Compound  Space group  Case  Method  Remark  Result
Ti2Sn3O10  Cmm2  Rh on Ti's site  r2SCAN, against HSE06's band edges  -  defect's donor level, below the conduction-band bottom 2.28 eV; defect's acceptor level, above the valence-band top 1.94 eV; defect's deepest level, from the nearer band edge 1.65 eV
Sr3W2O9  C2/c  chlorine interstitial  r2SCAN, against HSE06's band edges  -  defect's donor level, below the conduction-band bottom 2.81 eV; defect's acceptor level, above the valence-band top 1.48 eV; defect's deepest level, from the nearer band edge 1.48 eV
InGa2AlO6  C2/c  beryllium interstitial  a hydrogen-like model (on r2SCAN's band mass)  a hydrogen-like estimate  defect's donor level, below the conduction-band bottom 0.04 eV; defect's deepest level, from the nearer band edge 0.15 eV
HgCd4S5  R3m  Na on Cd's site  r2SCAN, against HSE06's band edges  -  defect's donor level, below the conduction-band bottom 1.24 eV; defect's deepest level, from the nearer band edge 0.27 eV; dopant acceptor level above the valence-band top 0.27 eV
Cu2CdGeTe2Se2  C2  aluminum interstitial  a hydrogen-like model (on r2SCAN+rVV10's band mass)  a hydrogen-like estimate  defect's donor level, below the conduction-band bottom 0.01 eV; defect's deepest level, from the nearer band edge 0.01 eV
SnGeO4  Cmmm  copper interstitial  a hydrogen-like model (on r2SCAN's band mass)  a hydrogen-like estimate  defect's donor level, below the conduction-band bottom 0.02 eV
Mg2SnGeN4  Pmn2_1  interstitial magnesium  a hydrogen-like model (on r2SCAN's band mass)  a hydrogen-like estimate  defect's donor level, below the conduction-band bottom 0.03 eV; defect's deepest level, from the nearer band edge 0.14 eV
alpha-PbO2-type tin(IV) oxide  -  zinc interstitial  a hydrogen-like model (on r2SCAN's band mass)  a hydrogen-like estimate  defect's donor level, below the conduction-band bottom 0.02 eV; defect's deepest level, from the nearer band edge 0.09 eV